| formula | system | theory | remark | result |
|---|---|---|---|---|
| amorphous Ga-Zn mixed oxide with a molar Ga-to-Zn ratio of 2:1 | O atom (bonded to 3 Ga at 1.91 to 1.93 Å), defect-free, quenched sample 8 | r2SCAN | such values missed their lab check; a learned potential made the glass | ¹⁷O C_Q 6.27 MHz; electric field gradient asymmetry parameter 0.34 |
| amorphous In-Ga mixed oxide with a molar In-to-Ga ratio of 1:5 | O atom (bonded to 1 In and 2 Ga at 1.81 to 2.57 Å), defect-free, quenched sample 3 | HSE06 on r2SCAN geometries | such values missed their lab check; a learned potential made the glass; the sign means little, as η is near 1 | ¹⁷O C_Q 4.92 MHz |
| amorphous oxide with a metal composition of In:Ga:Zn = 2:1:1 | O atom (bonded to 2 In and 2 Ga; 3.99 Å from the defect) at an O vacancy with one H 2.9 Å away (charge -1; as H on metal; the missing O was bonded to 2 In, 1 Ga and 1 Zn; the metals nearest to the vacant site are Ga at 1.6 Å, In at 1.9 Å, Zn at 2.3 Å, In at 2.3 Å and Zn at 3.0 Å) | LAK on r2SCAN geometries | such values missed their lab check; a learned potential made the glass; it may ionize in a larger cell; metals trap two of the electrons, and in HSE06 such forms are almost never as stable as charge +1 | ¹⁷O C_Q -2.92 MHz |
| amorphous oxide with a metal composition of In:Ga:Zn = 4:1:1 | O atom (bonded to 2 In and 1 Ga; 3.69 Å from the defect) at interstitial H (charge +1; as a hydroxyl; nearest metals Zn at 2.4 Å, Zn at 2.5 Å, In at 2.6 Å, Ga at 2.6 Å and Ga at 2.8 Å) | r2SCAN | such values missed their lab check; a learned potential made the glass | ¹⁷O C_Q 5.69 MHz; electric field gradient asymmetry parameter 0.40 |
| amorphous oxide with a metal composition of In:Ga:Zn = 10:1:1 | O atom (bonded to 2 In and 1 Ga; 3.43 Å from the defect) at an O vacancy holding one H (charge -1; as H on metal; the missing O was bonded to 2 In and 1 Ga; nearest metals In at 1.6 Å, In at 2.1 Å, Ga at 2.4 Å, Zn at 3.6 Å and In at 3.9 Å) | HSE06 on r2SCAN geometries | such values missed their lab check; a learned potential made the glass; it may ionize in a larger cell; metals trap two of the electrons, and in HSE06 such forms are almost never as stable as charge +1 | ¹⁷O C_Q 4.91 MHz |
| amorphous In-Ga mixed oxide with a molar In-to-Ga ratio of 1:2 | O atom (bonded to 3 Ga at 1.85 to 1.88 Å), defect-free, quenched sample 8 | HSE06 on r2SCAN geometries | such values missed their lab check; a learned potential made the glass | ¹⁷O C_Q 6.91 MHz |
| amorphous In-Ga-Zn oxide (In:Ga:Zn = 3:1:1) | O atom (bonded to 3 In and 1 Ga; 3.42 Å from the defect) at interstitial H (charge +1; as a hydroxyl; nearest metals Zn at 2.2 Å, In at 2.4 Å, In at 2.6 Å, Ga at 2.6 Å and In at 2.9 Å) | HSE06 on r2SCAN geometries | such values missed their lab check; a learned potential made the glass | ¹⁷O C_Q -2.82 MHz |
| amorphous Ga-Zn mixed oxide with a molar Ga-to-Zn ratio of 1:1 | O atom (bonded to 2 Ga and 1 Zn; 2.93 Å from the defect) at interstitial H (charge -1; as H on metal; nearest metals Ga at 1.6 Å, Zn at 1.7 Å, Zn at 2.7 Å, Ga at 2.7 Å and Ga at 3.2 Å) | r2SCAN | such values missed their lab check; a learned potential made the glass; usually not the lowest form at this charge; includes a lasting rearrangement of the glass | ¹⁷O C_Q 4.68 MHz; electric field gradient asymmetry parameter 0.65 |
| amorphous In-Zn mixed oxide with a molar In-to-Zn ratio of 5:1 | O atom (bonded to 3 In; 3.52 Å from the defect) at an O vacancy (charge +2; the missing O was bonded to 2 In and 1 Zn; nearest metals Zn at 2.3 Å, In at 2.3 Å, In at 2.5 Å, Zn at 3.0 Å and Zn at 3.1 Å) | HSE06 on r2SCAN geometries | such values missed their lab check; a learned potential made the glass | ¹⁷O C_Q 5.29 MHz |
| amorphous In-Ga mixed oxide with a molar In-to-Ga ratio of 2:1 | O atom (bonded to 2 In and 2 Ga; 2.99 Å from the defect) at interstitial H (charge -1; as H on metal; nearest metals Ga at 1.8 Å, In at 1.9 Å, Ga at 2.5 Å, Ga at 2.9 Å and Ga at 3.1 Å) | HSE06 on r2SCAN geometries | such values missed their lab check; a learned potential made the glass; usually not the lowest form at this charge; the sign means little, as η is near 1 | ¹⁷O C_Q -1.31 MHz |
| amorphous Ga-Zn oxide (Ga:Zn = 5:1) | O atom (bonded to 3 Ga at 1.82 to 1.99 Å), defect-free, quenched sample 6 | r2SCAN | such values missed their lab check; a learned potential made the glass; the sign means little, as η is near 1 | ¹⁷O C_Q 4.24 MHz; electric field gradient asymmetry parameter 0.99 |
| amorphous oxide with a metal composition of In:Ga:Zn = 1:4:1 | O atom (bonded to 3 Ga; 3.34 Å from the defect) at an O vacancy holding one H (charge +1; as H on metal; the missing O was bonded to 1 In, 1 Ga and 1 Zn; nearest metals Ga at 1.9 Å, In at 2.2 Å, Zn at 2.2 Å, Ga at 3.4 Å and Ga at 3.6 Å) | r2SCAN | such values missed their lab check; a learned potential made the glass | ¹⁷O C_Q 4.37 MHz; electric field gradient asymmetry parameter 0.55 |
| amorphous Ga-Zn mixed oxide with a molar Ga-to-Zn ratio of 1:2 | O atom (bonded to 1 Ga and 2 Zn; 3.65 Å from the defect) at an O vacancy holding one H (charge +1; as H on metal; the missing O was bonded to 1 Ga and 2 Zn; nearest metals Ga at 1.8 Å, Zn at 1.9 Å, Zn at 2.6 Å, Zn at 3.4 Å and Ga at 3.4 Å) | r2SCAN | such values missed their lab check; a learned potential made the glass | ¹⁷O C_Q 5.12 MHz; electric field gradient asymmetry parameter 0.42 |
| amorphous In-Ga mixed oxide with a molar In-to-Ga ratio of 1:1 | O atom (bonded to 1 In and 2 Ga; 2.36 Å from the defect) at an O vacancy with one H 2.1 Å away (charge -1; as H on metal; the missing O was bonded to 1 In and 2 Ga; the metals nearest to the vacant site are Ga at 1.4 Å, In at 1.7 Å, Ga at 2.5 Å, Ga at 3.4 Å and Ga at 3.4 Å) | LAK on r2SCAN geometries | such values missed their lab check; a learned potential made the glass; the structure isn't a minimum in HSE06; metals trap two of the electrons, and in HSE06 such forms are almost never as stable as charge +1 | ¹⁷O C_Q 3.88 MHz |
| amorphous In-Ga mixed oxide with a molar In-to-Ga ratio of 3:1 | O atom (bonded to 2 In and 1 Ga; to 3 In and 1 Ga without the defect; 3.21 Å from the defect) at an O vacancy (charge +2; the missing O was bonded to 4 In; nearest metals In at 2.2 Å, In at 2.4 Å, In at 2.7 Å, In at 2.7 Å and In at 3.3 Å) | HSE06 on r2SCAN geometries | such values missed their lab check; a learned potential made the glass; includes a lasting rearrangement of the glass | ¹⁷O C_Q -4.33 MHz |
| Ga2O3 in the amorphous state | O atom (bonded to 3 Ga; 2.97 Å from the defect) at an O vacancy (charge 0; the missing O was bonded to 3 Ga; nearest metals Ga at 1.6 Å, Ga at 1.6 Å, Ga at 2.7 Å, Ga at 3.1 Å and Ga at 3.6 Å) | r2SCAN | such values missed their lab check; a learned potential made the glass | ¹⁷O C_Q 5.10 MHz; electric field gradient asymmetry parameter 0.26 |